Simulation summary

At the RPBE//rev-vdW-DF2 level, the reaction TaCp2(NH)* → TaCp2N* + H* on N-terminated ε-TaN(10-11) (remark: this method puts whole depositions too far uphill; an adsorbate's ring lies on the surface, and has nearly left its metal) shows a Δ$_r$E for separately adsorbed species of -0.80 eV.
At the optB88-vdW//rev-vdW-DF2 level, CH$_3$CH$_2$I* → CH$_3$CHI* + H* on Ru(0001) precovered with 1.3 hfac nm⁻² (1.59 nm² cell, hfac: hexafluoroacetylacetonate) (remark: not checked against measurements) shows a Δ$_r$E for separately adsorbed species of -0.11 eV.
At the rev-vdW-DF2 level, the reaction Al(CH3CH(CH2)CH3)F* → Al(CH3CH(CH2)CH3)* + F* on Al/Ru-terminated RuAl(110) (remark: this method puts whole depositions too far uphill) shows a Δ$_r$E for separately adsorbed species of 0.57 eV.
At the r2SCAN on r2SCAN+rVV10 geometries level, the reaction Zr-O + H2 → Zr-H + H-O of one molecule with one Zr-O bond in Zr$_2$Al$_2$O$_7$ (amorphous) (single representative site, r(Zr–O) = 2.16 Å, 6 O on the attacked Zr, 1 Al + 2 Zr on the leaving O, angles to the bond 117°/125°) (remark: the same calculation in r2SCAN+rVV10 missed its lab check on reaction energies; a learned potential made the glass; other bonds change too; the search is unsure in glasses with a metal; the attacked bond doesn't fully break) shows an overall reaction energy from the free gas molecule and guest-free glass to the product (negative if downhill) of 1.72 eV.
At the r2SCAN on r2SCAN+rVV10 geometries level, the reaction Se-Se + H2S → Se-SH + H-Se of one molecule with one Se-Se bond in GeSe$_2$ (amorphous) (reacting bond 2.34 Å long, chosen for a low transition-state energy, attacked atom Se bonded to 1 Se and 1 Ge, leaving atom Se bonded to 1 Se and 1 Ge, angle 102° to the bond) (remark: the same calculation in r2SCAN+rVV10 missed its lab check on reaction energies; a learned potential made the glass) shows an overall reaction energy from the free gas molecule and guest-free glass to the product (negative if downhill) of 0.97 eV.
At the rev-vdW-DF2 level, the Al(C$_2$H$_5$)I* → Al(C$_2$H$_5$)* + I* step on a θ-CuAl$_2$(101) slab with mixed Al/Cu termination (remark: this method puts whole depositions too far uphill) shows a Δ$_r$E for separately adsorbed species of -0.13 eV.
According to r2SCAN+rVV10, the etch step (*Si)CH3 → *SiH + CH2(g) (CH2 leaving; once the site has reacted with 2 H2) on 4H-SiC(000-1), with one H on each top C atom (0.98 nm² cell) (remark: this method missed its lab check on desorption; may include the relief of strain in an etched pit; on the hexagonally stacked one of this polytype's two terraces) has a reaction energy ΔE with the products at infinite separation of 4.41 eV.
According to RPBE//rev-vdW-DF2, the reaction Al(CH3)2ClF* → Al(CH3)ClF* + CH3* on Al-terminated D023-ZrAl3(110) (remark: this method puts whole depositions too far uphill) has a Δ$_r$E for separately adsorbed species of -0.08 eV.
According to rev-vdW-DF2, the elementary step CHCHCCH* + O* → CHCCHC* + OH* on Rh(100) (remark: not checked against measurements) has a Δ$_r$E for separately adsorbed species of 0.07 eV.
At the RPBE//r2SCAN+rVV10 level, the reaction CH3* + H* → CH4(g) (recombinative desorption) at two top atoms that face each other across a trough (Ga-CH3 and P-H) on otherwise bare GaP(110) surface (periodic cell with a 1.25 nm² cross section) (remark: not checked against measurements) shows a reaction energy ΔE with the products at infinite separation of -0.78 eV, a ΔE$_{rxn}$ to the adsorbed products, prior to product desorption of -0.63 eV and an energy required to desorb the gaseous product of -0.15 eV.
At the r2SCAN on r2SCAN+rVV10 geometries level, the reaction P-O + HBr → P-Br + H-O of one molecule with one P-O bond in phosphosilicate glass (PSG) with P:Si = 1:8 (Si$_{32}$P$_4$O$_{74}$ model) (at a single 1.58 Å bond chosen to give a low transition state and a low product, with the attacked P bonded to 4 O and the departing O bonded to 1 P and 1 Si at 143° to the bond) (remark: the same calculation in r2SCAN+rVV10 missed its lab check on reaction energies; the glass is a bond-switching model) shows an overall reaction energy from the free gas molecule and guest-free glass to the product (negative if downhill) of 0.18 eV.
At the RPBE//r2SCAN+rVV10 level, the ligand transfer F* + AlH(CH3)2 → H* + AlF(CH3)2, which hands H to a top Zr atom (originally bonded to 5 F and 3 O) on m-ZrO$_2$($\bar{1}$11) fluorinated to 18.0 F per nm² (lateral cell area of 1.33 nm²) (remark: not checked against measurements; the product has a lower form; the starting site has a lower form; the surface is metastable, as it has a lower form) shows a net reaction energy including product desorption, relative to the separated reactants of 0.23 eV and an energy change on desorption of the gaseous product of 0.53 eV.